Calculated properties

compound, space group, method, remark, result
ZnIn2SnP4, I-4, r2SCANh, without LO-TO splitting, top optical phonon 358 cm⁻¹
TiV2C3, P-3m1, r²SCAN, -, resistivity at 300 K of a square wire 8 nm wide in r2SCAN 61.0 μΩ cm
NaBa3Ti5Ta3O21, Cmc21, r²SCAN, -, density 6.08 g/cm³; energy above competing phases 26 meV/atom; cohesive energy 6.72 eV/atom
rhombohedral double perovskite Ba2BiSbO6, -, HSE06, -, calculated band gap 2.87 eV